{"compound": "TaC", "space_group": "Fm-3m", "system": "Mo on Ta's site, rich limits set by the pure elements or spontaneous vacancies, ignoring other compounds", "method": "PBEsol on r2SCAN geometries", "remark": "not checked against measurements", "E_sol(Mo), Ta-rich, μ_Mo = E_bulk(Mo) [eV]": 0.58, "E_sol(Mo), C-rich, μ_Mo = E_bulk(Mo) [eV]": 0.15}
{"compound": "Cu (copper)", "space_group": "Fm-3m, no. 225", "system": "Co(Cu) defect", "method": "optB86b-vdW on r2SCAN geometries", "remark": "not checked against measurements", "Co defect formation energy (reference: elemental bulk Co) [eV]": 0.69}
{"compound": "Ni2Al3", "space_group": "P-3m1, no. 164", "system": "bound O–vacancy pair, with the vacancy on the Al site,, the lowest of the inequivalent Al sites, O next to 3 Al, one Ni atom moved from its own site to a site of Al, including the vacancy's formation, O taken from H2O with release of H2, removed Al referred to the pure element", "method": "DFT (r2SCAN)", "remark": "not checked against measurements", "E_sol (no ZPE) [eV]": 2.35, "zero-point-corrected energy of solution ΔE_sol [eV]": 2.13}
{"compound": "PtAl2 (platinum dialuminide)", "space_group": "Fm-3m, no. 225", "system": "bound F–vacancy pair, with the vacancy on the Al site,, F next to 2 Al, one Pt atom moved from its own site to a site of Al, including the vacancy's formation, F taken from F2 gas, removed Al referred to the pure element", "method": "DFT (r2SCAN)", "remark": "not checked against measurements", "E_sol (no ZPE) [eV]": -0.37, "zero-point-corrected energy of solution ΔE_sol [eV]": -0.35}
{"compound": "RuSi (ruthenium monosilicide)", "space_group": "Pm-3m, no. 221", "system": "bound C–vacancy pair, with the vacancy on the Ru site,, C next to 2 Si and 3 Ru, including the vacancy's formation, C taken from diamond, removed Ru referred to the pure element", "method": "PBEsol on rescaled r2SCAN geometries", "remark": "not checked against measurements", "E_sol (no ZPE) [eV]": 4.59}
{"compound": "Pt (platinum)", "space_group": "Fm-3m, no. 225", "system": "N(i) defect, most stable site, N next to 4 Pt, N taken from N2 gas", "method": "r2SCAN+rVV10 on rescaled r2SCAN geometries", "remark": "the same calculation in r2SCAN missed its lab check on heats of solution; run without spin, though r2SCAN would give the crystal moments", "E_sol (no ZPE) [eV]": 1.93, "dissolution energy with r2SCAN zero-point correction [eV]": 1.97}
{"compound": "NiSi", "space_group": "Pnma", "system": "Mo on Ni's site", "method": "DFT (r2SCAN)", "remark": "not checked against measurements", "defect formation energy of dissolved Mo, chemical potentials fixed by bulk Mo and bulk Ni [eV]": 1.51}
{"compound": "Ru", "space_group": "P63/mmc", "system": "interstitial Cl, most stable site, Cl taken from Cl2 gas", "method": "RPBE on rescaled r2SCAN geometries", "remark": "not checked against measurements; the small cell strains the interstitial, raising its energy", "E_sol (no ZPE) [eV]": 6.87, "dissolution energy with r2SCAN zero-point correction [eV]": 6.94}
{"compound": "ScAl", "space_group": "Pm-3m", "system": "interstitial F, most stable site, F next to 2 Al and 4 Sc, F taken from F2 gas", "method": "r2SCAN+rVV10 on rescaled r2SCAN geometries", "remark": "not checked against measurements", "E_sol (no ZPE) [eV]": -3.22, "dissolution energy with r2SCAN zero-point correction [eV]": -3.21}
{"compound": "Y_i in a-SiN:H ([H] = 20 at.%)", "system": "charge +3, Fermi level at mid-gap, mean over cells' lowest sites", "method": "r2SCAN+rVV10 on r2SCAN geometries", "remark": "not checked against measurements; the glass is a bond-switching model", "solution energy with respect to elemental bulk Y [eV]": -0.31, "incorporation energy relative to an isolated Y atom [eV]": -4.65}
{"compound": "Al3Sc (scandium trialuminide)", "space_group": "Pm-3m, no. 221", "system": "bound Cl–vacancy pair, with the vacancy on the Sc site,, Cl next to 12 Al, including the vacancy's formation, Cl taken from Cl2 gas, removed Sc referred to the pure element", "method": "DFT (r2SCAN)", "remark": "not checked against measurements", "E_sol (no ZPE) [eV]": 3.29, "zero-point-corrected energy of solution ΔE_sol [eV]": 3.30}
{"compound": "an extra In atom in amorphous W2N", "system": "relaxed from the largest voids, mean over sites", "method": "RPBE on r2SCAN geometries", "remark": "not checked against measurements; a learned potential made the glass; the glass settled further at some sites", "solution energy with respect to elemental bulk In [eV]": 1.39}
{"compound": "Cu atom inserted into amorphous HfO2", "system": "charge +1, Fermi level at mid-gap, mean over cells' lowest sites", "method": "DFT (r2SCAN)", "remark": "not checked against measurements; a learned potential made the glass; the glass settled further in some cells", "solution energy with respect to elemental bulk Cu [eV]": 0.89, "incorporation energy relative to an isolated Cu atom [eV]": -3.00}
{"compound": "OsAl", "space_group": "Pm-3m", "system": "Cl trapped at a vacancy of Os, Cl next to 8 Al and 5 Os, including the vacancy's formation, Cl taken from HCl with release of H2, removed Os referred to the pure element", "method": "DFT (r2SCAN)", "remark": "not checked against measurements", "E_sol (no ZPE) [eV]": 4.02, "zero-point-corrected energy of solution ΔE_sol [eV]": 4.00}
{"compound": "SiO2 in the amorphous state", "system": "one CO molecule, at one cell's lowest site, centred 3.34 Å from the nearest atom of the undisturbed glass, closest contact C to O 3.23 Å", "method": "r2SCAN+rVV10", "remark": "not checked against measurements; a learned potential made the glass", "gas insertion energy E_ins (w.r.t. the free gas, negative for binding) [eV]": -0.34, "zero-point energy correction to the solution energy [eV]": 0.02}
{"compound": "hydrogenated amorphous silicon carbide (SiC:H) with 42% H (modelled as Si40C44H60)", "system": "one NO molecule, at one cell's lowest site, centred 2.11 Å from the nearest atom of the undisturbed glass, closest contact N to H 1.88 Å", "method": "rev-vdW-DF2 on r2SCAN+rVV10 geometries", "remark": "not checked against measurements; the glass is a bond-switching model; the search can miss sites where the gas takes an electron or reacts", "gas insertion energy E_ins (w.r.t. the free gas, negative for binding) [eV]": -0.23}